{"compound": "HfVP", "space_group": "P-62m", "method": "MACE-MPA-0 (machine-learned potential)", "elastic tensor component C44 [GPa]": 133.7, "Poisson's ratio from the Hill-averaged bulk and shear moduli": 0.260, "vL (polycrystal) [km s⁻¹]": 5.913, "polycrystalline transverse sound velocity [km s⁻¹]": 3.369, "Debye temperature from elastic constants [K]": 452.8}